First-principles data

Calculations on the removal of one surface atom as AlO(g) on aluminum (110) surface, bare before adsorption, with 8.9 × 10¹⁴ O atoms/cm² adsorbed (0.90 nm² cell) with RPBE//r2SCAN+rVV10 (remark: not checked against measurements; a rebuilt layer, which a real surface needn't reach; an upper bound) yield a removal energy (at the easiest site found, with any ligands taken from the surface) of 4.97 eV.
Calculations on polar orthorhombic (Pca21) Hf0.5Zr0.5O2 with C on 12.5% of the cation sites (stress-free, one quasi-random Hf14Zr14C4O64 cell, single domain, axis 1 the long one and 3 along the polarization as counted from fluorite) with GGA-PBEsol (remark: not checked against measurements) yield an elastic constant C11 of 247 GPa, an elastic constant C22 of 284 GPa, an elastic constant C33 of 306 GPa, an elastic constant C23 of 100 GPa, an elastic constant C13 of 101 GPa and an elastic constant C12 of 111 GPa.
With transition-state theory on ωB97M-V//r2SCAN+rVV10 with a CCSD(T) cluster correction, we obtain for the reaction O-Sn(NMe2)3* + NH2 → O-Sn(NMe2)2(NMeCH2)* + NH3 (hydrogen abstraction by a radical; following O-H* + Sn(NMe2)4 → O-Sn(NMe2)3* + HNMe2; the grafted Sn is bonded to one O of the surface) on α-cristobalite SiO2(101) with 4.9 single Si-OH groups per nm² (1.63 nm² cell) (remark: not checked against measurements; a lower path may exist; depends on whether the radical takes a hydrogen bond) a log10 of the rate of crossing the barrier in s⁻¹ (from the gas at 1 Torr, per free site, 100 °C) of 0.8, a log10 of the rate of crossing the barrier in s⁻¹ (from the gas at 1 Torr, per free site, 200 °C) of 1.3, a log10 of the rate of crossing the barrier in s⁻¹ (from the gas at 1 Torr, per free site, 300 °C) of 1.6 and a log10 of the rate of crossing the barrier in s⁻¹ (from the gas at 1 Torr, per free site, 400 °C) of 1.9.
With r²SCAN, we obtain for a Ga atom (bonded to 4 O; 3.23 Å from the defect) at interstitial H (charge -1; as H on metal; nearest metals Zn at 1.7 Å, Zn at 2.0 Å, Zn at 2.2 Å, Zn at 3.0 Å and Ga at 3.2 Å) in non-crystalline Ga-Zn oxide of metal composition Ga:Zn = 1:5 (remark: such values missed their lab check; a learned potential made the glass; usually not the lowest form at this charge) a quadrupole coupling C_Q of ⁷¹Ga of 15.3 MHz and a field-gradient asymmetry η of 0.20.